{"formula": "the reaction CHC* → C2* + H* on Ru(10-15)", "xc": "harmonic transition-state theory on rev-vdW-DF2", "remark": "this method missed its lab check on barriers", "log10 of the forward rate constant in s⁻¹ (200 °C)": 6.6, "log10 of the forward rate constant in s⁻¹ (300 °C)": 7.8, "log10 of the forward rate constant in s⁻¹ (400 °C)": 8.7, "log10 of the backward rate constant in s⁻¹ (300 °C, per site at unit coverages)": 6.5}
{"formula": "aqueous conversion of [Hf(H2PO2)(OH)3(H2O)2] (distorted octahedral, singlet, ligand bound by 1 O) to [Hf(H2PO2)(OH)3(H2O)3] (pentagonal bipyramidal, singlet, ligand bound by 1 O)", "case": "balanced by liquid water; ligand, in any protonation state: hypophosphite", "xc": "LC-ωPBE-D3(BJ)/SMD//B3LYP-D4 with no outer waters", "remark": "not checked against measurements", "standard Gibbs energy change at 25 °C [kJ/mol]": 32.9}
{"formula": "amorphous InGaZnO4 of low density (4.75 g/cm³)", "case": "O atom (bonded to 3 In; 2.87 Å from the defect) at interstitial H (charge -1; as a hydroxyl; nearest metals Zn at 2.3 Å, Ga at 2.3 Å, In at 2.6 Å, In at 2.8 Å and In at 2.8 Å)", "xc": "DFT (r2SCAN)", "remark": "not checked against measurements; a learned potential made the glass; it may ionize in a larger cell; metals trap two of the electrons, and in HSE06 such forms are almost never as stable as charge +1; includes a lasting rearrangement of the glass; without the cell's charged background, about 0.2 eV higher per unit of positive charge; with the core hole its sign may differ", "initial-state O 1s binding-energy shift (relative to its element's mean in the defect-free film) [eV]": -0.08, "initial-state O 1s binding-energy shift (relative to the same atom without the defect) [eV]": -0.63}
{"formula": "Si(111) surface whose outermost atoms are each bonded to one terminal H", "case": "ordered monolayer of the alkene C20H40 (Si-H* + R-CH=CH2 → Si-CH2CH2R*, R = octadecyl), 3.91 molecules per nm², 2 per cell", "xc": "rev-vdW-DF2", "remark": "this kind of calculation missed its lab check", "monolayer thickness (from the uncoated surface's top atom to the molecules', not counting H) [Å]": 17.6}
{"formula": "HfO2:Sr (Pca2₁, 3.12% cation-site substitution, 1.56% of O sites vacant for charge balance)", "case": "stress-free, one quasi-random Hf31SrO63 cell, single domain, axis 1 the long one and 3 along the polarization as counted from fluorite", "xc": "r²SCAN+rVV10", "remark": "not checked against measurements", "piezoelectric constant e33 [C/m²]": -1.39, "piezoelectric constant e31 [C/m²]": -1.47, "piezoelectric constant e32 [C/m²]": -1.54, "piezoelectric constant e15 [C/m²]": -0.24, "piezoelectric constant e24 [C/m²]": 0.55}
{"formula": "(111) face of TiN with a full O adlayer, one-third H-capped, occupying the positions of the missing next N layer", "case": "C atom (in C6H16N, which has no bond to the surface; bonded to 3 H and C; one of 3 alike) of reacted NEt3 (turned into C6H16N (with H from the slab, with no bond to the surface)), coverage 1.08 per nm²", "xc": "r²SCAN ΔSCF on r²SCAN+rVV10 geometries", "remark": "not checked against measurements; an idealized termination; other products may be lower; the hole is probably overscreened in this small cell; a charge-transfer final state, so the main line may lie higher", "core-level C 1s binding-energy shift (relative to C bonded to 3 H and C in gaseous NEt3, after adding the adsorbate-free surface's work function) [eV]": -0.36, "final-state (screening) part of the C 1s shift (relative to C bonded to 3 H and C in gaseous NEt3, after adding the adsorbate-free surface's work function) [eV]": -1.54}
{"formula": "α-Al2O3 (0001) (hydroxylated, bridging OH: 15.3 nm⁻²)", "case": "surface O atom (bonded to H and 2 Al, and to Al of the adsorbate; donating 2 H bonds to O; level with the adsorbate-free surface's top heavy atom; one of 2 alike) beside the adsorbed product of the step O-AlMe(OiPr)* + H2O → O-Al(OH)(OiPr)* + CH4 (earlier: AlMe2(OiPr) monomer binds at O-H and loses Me as CH4), coverage 0.73 per nm²", "xc": "PBEsol ΔSCF on r²SCAN+rVV10 geometries", "remark": "its lab check passed, but had no case like this; the product may have lower forms", "core-level O 1s binding energy (from the vacuum level of the adsorbate-free surface, calibrated to one measured line) [eV]": 535.93, "core-level O 1s binding-energy shift (relative to the substrate's own line) [eV]": 1.59}
{"formula": "GaMe3 adsorbed on bare anatase TiO2(101)", "case": "coverage 0.86 per nm², intact", "xc": "RPA@PBEsol//r²SCAN+rVV10", "remark": "not checked against measurements", "adsorption energy (negative if bound) [eV]": -0.86}
{"formula": "amorphous Si3N4 with 4.3×10¹⁴ cm⁻² NH2 and 4.3×10¹⁴ cm⁻² NH", "case": "diethyl sulfide adsorbed, 1.16 nm² cell", "xc": "transition-state theory on rev-vdW-DF2//r²SCAN+rVV10", "remark": "not checked against measurements; one patch of a glass that a learned potential made; the slab has a lower form", "Arrhenius activation energy of molecular desorption (250 °C) [eV]": 0.48, "log10 of the rate constant of molecular desorption in s⁻¹ (150 °C)": 10.5, "log10 of the rate constant of molecular desorption in s⁻¹ (250 °C)": 11.6, "log10 of the rate constant of molecular desorption in s⁻¹ (350 °C)": 12.4, "log10 of the rate constant of molecular desorption in s⁻¹ (450 °C)": 12.9}
{"formula": "CoSi2", "case": "densely packed, square-faceted A step on the (111) facet, fluorite structure, unreconstructed, terrace ending in a whole Si-Co-Si layer, one layer high, from the vicinal (223) surface with terraces 15.2 Å wide, lowest-energy edge termination in PBEsol at midway chemical potentials, whose least coordinated atom is Si with 5 neighbours, with 1 more Si atom per period than the crystal and its terraces would have", "xc": "LDA on rescaled PBEsol geometries", "remark": "the same calculation in r2SCAN+rVV10 missed its lab check", "step formation energy per period (chemical potentials midway between the pure elements' limits) [meV]": 874, "step formation energy per length (chemical potentials midway between the pure elements' limits) [meV/Å]": 233.7, "step formation energy per period (Co-rich, at pure Co's chemical potential) [meV]": 1335, "step formation energy per period (Si-rich, at pure Si's chemical potential) [meV]": 412}
{"formula": "isolated slab with 8 metal-atom layers built from bulk ferroelectric Pca21 ZrO2 in the (101) orientation", "case": "polar axis c, at -3% biaxial strain, with 1 × (OH⁻ added on the positive face and H⁺ added on the negative face) per 35 Å² cell", "xc": "r²SCAN+rVV10", "remark": "not checked against measurements", "mean bond length in cation layer 7 (counted from the polarization's positive face) [Å]": 2.115, "mean bond length in cation layer 8 (counted from the polarization's positive face) [Å]": 2.068}
{"formula": "a-HfO2 slab with 6.7 surface OH per nm²", "case": "tetrakis(dimethylamido)hafnium adsorbed on a full inhibitor layer of hexamethyldisilazane (bound by SiMe3(NHSiMe3) + H* → SiC3H9* + SiC3H11N; 2.5 per nm²), 1.19 nm² cell", "xc": "transition-state theory on optB88-vdW//r²SCAN+rVV10", "remark": "not checked against measurements; one patch of a glass that a learned potential made; with estimated vibrations", "Arrhenius activation energy of molecular desorption (250 °C) [eV]": 0.96, "log10 of the rate constant of molecular desorption in s⁻¹ (150 °C)": 7.6, "log10 of the rate constant of molecular desorption in s⁻¹ (250 °C)": 9.8, "log10 of the rate constant of molecular desorption in s⁻¹ (350 °C)": 11.3}
{"formula": "TaN(10-11) surface reaction TaNI4* → TaNI3* + I* (ε phase, N-terminated slab)", "xc": "optB88-vdW//rev-vdW-DF2", "remark": "this method puts whole depositions too far uphill", "reaction energy (each species adsorbed separately) [eV]": -1.19}
{"formula": "*AlHI2 → *AlHI + *I on the Al/Sc-terminated Al3Sc(111) facet", "xc": "rev-vdW-DF2", "remark": "this method puts whole depositions too far uphill", "reaction energy (each species adsorbed separately) [eV]": -0.20}
{"formula": "aqueous Si(OSiH3)2Cl-OSiH3 + HF + H3O⁺ reaction (Si–O cleavage, SiO2 cluster model)", "case": "3 further explicit waters, etchant at 1 mol/L, its parts already together, associative path", "xc": "LC-ωPBE-D3(BJ)/SMD//B3LYP-D4", "remark": "this method missed its lab check; in ωB97M-V/SMD it lies below a neighboring minimum, so is no barrier from that side", "Gibbs energy of the second transition state relative to the separated reactants (H transfer, 25 °C) [kJ/mol]": 54.4, "Gibbs energy of the third transition state relative to the separated reactants (Si-O breaks, 25 °C) [kJ/mol]": 55.8}
{"formula": "gaseous TiF(OH)⁺", "case": "doublet, cation of: fluoro(hydroxo)titanium", "xc": "ωB97X-D3(BJ)", "zero-point energy [eV]": 0.414}
{"formula": "interstitial H in amorphous In-Zn oxide (In:Zn = 1:3)", "case": "charge 0, with H bonded to Zn at 1.74 Å, Zn at 1.85 Å, In at 2.13 Å, and 2.18 Å from the nearest O", "xc": "DFT (r2SCAN)", "remark": "a learned potential made the glass", "Bader charge of H [e]": -0.24}
{"formula": "pristine W(110)", "case": "reaction MoCl5 → MoCl4* + Cl* at a full inhibitor layer of methanesulfonic acid (bound by MeSO3H → CH3SO3* + ½ H2; 6.1 per nm²), less one molecule per cell,, 1.48 nm² cell", "xc": "r²SCAN+rVV10", "remark": "not checked against measurements; from a constrained structure, not a true saddle; the inhibitors move aside, over an unknown barrier", "transition-state energy (relative to the separated reactants) [eV]": -0.23, "activation barrier (from the adsorbed state) [eV]": 2.14, "shift of the transition-state energy by the inhibitor (inhibited less uninhibited surface, each at its best site) [eV]": 6.53}
{"formula": "amorphous 2:1:1 indium-gallium-zinc oxide", "case": "O atom (bonded to 4 In at 2.12 to 2.47 Å), defect-free, quenched sample 3", "xc": "r²SCAN with semicore states", "remark": "such values missed their lab check; a learned potential made the glass", "quadrupole coupling C_Q of ¹⁷O [MHz]": 3.07}
{"formula": "reaction Rh(CH2CHCHCH2)Cp(g) + 5/6 chd(g) → Rh(s) + 3/2 C6H6(g) + CpH(g) + 4/3 H2(g)", "case": "chd: 1,3-cyclohexadiene", "xc": "rev-vdW-DF2", "remark": "this method missed its lab check, putting depositions too far uphill", "electronic reaction energy [eV]": -0.81, "reaction free energy with each gas at 1 bar (200 °C) [eV]": -2.29, "reaction free energy with each gas at 1 bar (300 °C) [eV]": -2.54, "reaction free energy with each gas at 1 bar (400 °C) [eV]": -2.79}
{"formula": "4H-SiC", "case": "substitutional Mg on the Si site (Mg_Si), on the quasi-cubic site of Si, net spin 2 μB at charge 0 and 1 μB at charge -1", "xc": "HSE06 + one-dimensional multiphonon theory", "remark": "the carrier changes its orbital on the way; from an extrapolated curve; such values missed their lab check badly, and real capture can be far faster", "direct multiphonon capture cross-section at 300 K (hole capture at charge -1) [cm²]": 1.1e-14, "direct multiphonon capture cross-section at 150 K (hole capture at charge -1) [cm²]": 1.7e-14, "direct multiphonon capture cross-section at 450 K (hole capture at charge -1) [cm²]": 9.4e-15, "direct multiphonon capture coefficient at 300 K (hole capture at charge -1) [cm³/s]": 9.6e-08, "activation energy of the capture cross-section near 300 K (hole capture at charge -1) [eV]": -0.01}
{"formula": "monoclinic (P21/c) HfO2 with Ce on 6.25% of the cation sites, with the dopants filling adjacent cation planes in turn, normal to the polar phase's c axis", "case": "stress-free, Hf30Ce2O64 cell", "xc": "DFT-LDA", "remark": "not checked against measurements", "calculated band gap (counting any defect levels) [eV]": 2.2}
{"formula": "SiO2(101) (α-cristobalite, single SiOH: 4.9 nm⁻²)", "case": "O atom (in C10H12HfLaO3; bonded to Hf and La; accepting an H bond from O) of the adsorbed product of the step Hf-O-H* + LaCp3 → Hf-O-La(C5H5)2* + CpH (earlier: HfCl4 binds at O-H and loses Cl as HCl, then H2O replaces the grafted group's Cl with OH, releasing HCl (three times)), coverage 0.61 per nm²", "xc": "r²SCAN ΔSCF on r²SCAN+rVV10 geometries", "remark": "not checked against measurements; the product may have lower forms", "core-level O 1s binding-energy shift (relative to O bonded to 2 H in gaseous H2O) [eV]": -4.39, "initial-state part of the O 1s shift (relative to O bonded to 2 H in gaseous H2O) [eV]": -0.55, "final-state (screening) part of the O 1s shift (relative to O bonded to 2 H in gaseous H2O) [eV]": -3.84}
{"formula": "amorphous ternary oxide containing indium and gallium in a mole ratio of 1 to 1", "case": "O atom (bonded to 3 Ga; 3.42 Å from the defect) at an O vacancy holding two H (charge +2; as one H on metal and a hydroxyl; the missing O was bonded to 1 In and 2 Ga; nearest metals Ga at 1.6 Å, In at 2.1 Å, Ga at 2.7 Å, Ga at 3.0 Å and In at 3.2 Å)", "xc": "HSE06 on r²SCAN geometries", "remark": "such values missed their lab check; a learned potential made the glass", "quadrupole coupling C_Q of ¹⁷O [MHz]": 5.57}